Calculated properties

With DFT-r2SCAN, we obtain for the recoil ejection of RuCl from the surface of initially adsorbate-free Ru(0001) slab with Cl added at an areal density of 1.3 nm⁻² (kick along the outward normal to the group fragment of 1 Ru and 1 Cl as a whole with ligands that it shared with its neighbours, which has 9 Ru-Ru and 2 Cl-Ru bonds to the surface and whose Ru lies 1.95 Å below the highest atom, 0.76 nm² cell at 0 K) (remark: this method missed its lab check on differences between elements' cohesive energies) a frozen-atom removal energy (to take neutral fragment of 1 Ru and 1 Cl far away with every atom frozen) of 8.63 eV.

With r²SCAN+rVV10 on r²SCAN geometries, we obtain for the recoil ejection of H2O from the surface of amorphous HfO2 with 6.7 OH per nm², then modified (added HCl: 0.8 per nm²) (kick along the outward normal to the group H2O as a whole, which has 1 O-Hf bond to the surface and whose O lies 0.73 Å below the highest atom, 1.19 nm² cell at 0 K) (remark: not checked against measurements; a learned potential made the glass) a neutral H2O removal energy at frozen geometry of 2.36 eV.

Calculations on the recoil ejection of Mg from the surface of adsorbate-free MgO(100) (kick 50° from the outward normal at a random open azimuth to the Mg atom with 5 Mg-O bonds to the surface, 0.04 Å below the highest atom, 1.41 nm² cell at 0 K) with DFT-r2SCAN (remark: not checked against measurements) yield a vertical dissociation energy for removing a neutral magnesium atom at fixed geometry of 11.17 eV.

With PBEsol on r²SCAN geometries, we obtain for the recoil ejection of TiO from the surface of initially bare TiN(100), with N replaced by O at 11.2 per nm² (outward-normal kick to the whole TiO group incl. shared ligands, 4 Ti-O and 3 O-Ti bonds to the surface, Ti 0.88 Å below the highest atom, 0.71 nm² cell, 0 K) (remark: not checked against measurements) a neutral TiO removal energy at frozen geometry of 9.87 eV.

Calculations on the recoil ejection of H from the surface of (0001) surface of β-Si3N4 bearing 6.0 Si-H and 6.0 NH per nm² (H atom 0.37 Å below the topmost atom, with 1 H-N bond to the surface, recoil along the outward surface normal, 1.50 nm² cell, 0 K) with HSE06 on r²SCAN geometries (remark: not checked against measurements) yield a vertical dissociation energy for removing a neutral hydrogen atom at fixed geometry of 4.92 eV.

With PBEsol on r²SCAN geometries, we obtain for the recoil ejection of AlBr from the surface of initially adsorbate-free Al(111) slab with Br added at an areal density of 4.8 nm⁻² (kick along the outward normal to the group AlBr as a whole with ligands that it shared with its neighbours, which has 7 Al-Al and 1 Br-Al bonds to the surface and whose Al lies 3.38 Å below the highest atom, 0.83 nm² cell at 0 K) (remark: the same calculation in r2SCAN missed its lab check on differences between elements' cohesive energies) a neutral AlBr removal energy at frozen geometry of 2.98 eV.

Calculations on the recoil ejection of F from the surface of Si(111), with one Cl on each top Si atom, then modified (Cl replaced by F: 0.9 per nm²) (kick along the outward normal to the F atom, which has 1 F-Si bond to the surface and lies 0.46 Å below the highest atom, 1.15 nm² cell at 0 K) with r²SCAN+rVV10 on r²SCAN geometries (remark: the same calculation in r2SCAN missed its lab check on differences between elements' cohesive energies) yield a vertical dissociation energy for removing a neutral fluorine atom at fixed geometry of 5.79 eV.

With PBEsol on r²SCAN geometries, we obtain for the recoil ejection of Ga from the surface of GaAs(100)-(2×2), ending in As-S pairs (θ = 0° kick along the outward normal to Ga, anchored by 3 Ga-As and 1 Ga-S bonds, 1.50 Å below the highest atom, 1.28 nm² cell, 0 K) (remark: not checked against measurements) a vertical dissociation energy for removing a neutral gallium atom at fixed geometry of 6.59 eV.